First-principles data

CsAgO (I4/mmm, no. 139) was studied in hybrid DFT (HSE06), where its Hill-averaged shear modulus GH equals 8.62 GPa, its Young's modulus E in the Hill approximation equals 22.99 GPa, its elastic stiffness c11 equals 38.90 GPa, its elastic stiffness c12 equals 15.60 GPa, its elastic stiffness c13 equals 14.91 GPa and its elastic stiffness c33 equals 38.37 GPa.
Within DFT (PBEsol), the (100) surface of BaMnAs2O8 (C2/m) (8.1 Å film) (remark: not the ground state) is found to have a magnetic moment per atom of 0.1 Bohr magnetons per atom.
Within DD-r²SCANH, Si substituting for B in SrB2F8 (C2/m) (1 in 8) (remark: doubtful) is found to have a calculated maximum gap around the Fermi energy of 6.696 eV.
Within r²SCAN+rVV10, substitutional gold on the nickel site (Au_Ni) in Zr3CoNiSi3 (Amm2, no. 38) (sublattice concentration 1/6) is found to have a substitution energy of 1.0 eV.
Within DFT (r2SCAN), a neutral Ge vacancy (5-fold site) in Sr2Au4ZnGe3 (P-4m2) (30-atom cell) is found to have a DOS within ~0.4 eV of EF of 0.384 states/eV per atom.
SrTaNO2 (Ima2, no. 46) was studied in DFT (PBEsol), where its threshold energy for strong absorption (10 per micrometer) equals 2.046 eV, its optical reflectivity at a wavelength of 589 nm equals 27.38 %, its 589 nm refractive index equals 3.091, its optical extinction coefficient at a wavelength of 589 nm equals 0.538, its 193 nm refractive index equals 1.859 and its optical extinction coefficient at a wavelength of 193 nm equals 1.163.
Within r²SCAN+SOC, VW4Si3 (I4/mcm, no. 140) is found to have a cell volume per atom of 14 Å³/atom.
Ag substituting for Cd (site 3 of 4) in MgCd4ZnTe6 (P3m1) (1 in 12) was studied in r²SCANh (remark: doubtful), where its calculated maximum gap around the Fermi energy equals 1.472 eV, its net spin magnetization integrated over the cell equals 0.000 Bohr magnetons and its largest local magnetic moment (spin contribution) equals 0.000 Bohr magnetons.
The (110) facet of V2Au3 (P4/nmm, no. 129) (4.6 Å slab) was studied in PBEsol+DMFT (remark: not the ground state), where its calculated VBM–CBM gap equals 0.0 eV.
Within MS1, substitutional tellurium on the bromine site (Te_Br) in Rb2PdI2Br4 (I4/mmm, no. 139) (sublattice concentration 1/16) (remark: doubtful: it includes the strain energy of another functional's geometry) is found to have a substitution energy of 1.3 eV.
Within DD-r²SCANH, Ag2CO3 (P21/m, no. 11) is found to have a calculated maximum gap around the Fermi energy of 2.779 eV and a calculated occupied-unoccupied gap of 2.779 eV. In the lab, Ag2CO3 (P21/m) shows a band gap of 2.5 eV (monoclinic).
Within PET-OMat-S (machine-learned potential), neutral antisite arsenic on the chromium sublattice (As_Cr) in CrAsTe (P213, no. 198) (24-atom cell, μi = μi(pure element)) is found to have a ΔEf of 0.7 eV.
Substitutional ruthenium on the silver site (Ru_Ag) in chalcopyrite AgAlTe2 (with 10% ruthenium) was studied in PBEsol+SOC, where its net spin magnetization integrated over the cell equals 2.988 Bohr magnetons, its largest local magnetic moment (spin contribution) equals 1.854 Bohr magnetons and its largest absolute orbital contribution to an atom's magnetic moment equals 0.200 Bohr magnetons.
Within OFR2, the (010) surface of Ir7Rh3 (C2/m) (7.6 Å film) is found to have a workfunction of 5.4 eV.
Within DFT (r2SCAN), MnNiZnCd5 (Amm2, no. 38) is found to have a magnetic moment per atom of 0.5 Bohr magnetons per atom.
The (110) facet of HfPdCuIn (F-43m, no. 216) (11.3 Å slab) was studied in DFT (PBEsol), where its workfunction equals 4.3 eV.
Within DFT (PBEsol), SrPt2Zn3 (P6/mmm, no. 191) is found to have a DOS within ~0.4 eV of EF of 0.371 states/eV per atom.
The (100) facet of CdZn2SeTe2 (I-4m2, no. 119) (4.3 Å slab) was studied in HSEsol, where its CBM depth below vacuum equals 3.2 eV.
Within DD-r²SCANH, substitutional germanium on the aluminum site (Ge_Al) in Sc3InAl2N6 (Pmmm, no. 47) (sublattice concentration 1/8) (remark: doubtful) is found to have a net spin magnetization integrated over the cell of 0.500 Bohr magnetons and a largest local magnetic moment (spin contribution) of 0.122 Bohr magnetons.
Mn4Rh3AuSb4 (P-43m, no. 215) was studied in LAK, where its formation energy equals -0.4 eV atom⁻¹.
Substitutional antimony on the germanium site (Sb_Ge) (site 2 of 3) in Sr2Pd3InGe4 (C222, no. 21) (sublattice concentration 1/12) was studied in DFT-LDA, where its DOS within ~0.4 eV of EF equals 0.424 states/eV per atom.
Substitutional zirconium on the niobium site (Zr_Nb) (8-fold site) in Nb4Mo3Cr (P4/mmm, no. 123) (sublattice concentration 1/16) was studied in optB88-vdW (remark: doubtful: it includes the strain energy of another functional's geometry), where its substitution energy equals 0.4 eV.
Within DFT (r2SCAN), the (010) facet of K2Cd3SnP4 (Cm, no. 8) (8.6 Å slab) is found to have a CBM depth below vacuum of 3.5 eV.
Within r²SCAN+SOC, substitutional nitrogen on the oxygen site (N_O) (next to 3 Ge) in TiGeO4 (Pmmm, no. 47) (with 12.5% nitrogen) is found to have a net spin magnetization integrated over the cell of 1 Bohr magnetons, a largest local magnetic moment (spin contribution) of 0.627 Bohr magnetons and a largest absolute orbital contribution to an atom's magnetic moment of 0.000 Bohr magnetons.